Computed values

According to r²SCAN+rVV10 with HSE06 band edges, Cu3Au-type NbIr3 (100) deposited on cubic BaZrO3 (100) (remark: this method failed a lab check: a barrier's change between two metals on one substrate) has an electron barrier of 1.19 eV and a hole barrier of 3.49 eV. At the r²SCAN+rVV10 level, P63/mmc Ru(10-10) on Fm-3m PaAs(100) shows a work of separation of 4.44 J/m², a shortest distance across of 2.39 Å and a contact potential of 1.51 eV. At the r2SCAN level, Ge2Ni9Si (P-3m1, No. 164) shows a net moment of 0.00 μB/atom. At the r²SCAN+rVV10 level, the orthorhombic NaAlF4 (010)/orthorhombic MoO3 (100) interface shows a work of separation of 0.227 J/m², a shortest distance across of 2.42 Å and an interface dipole of 0.129 eV.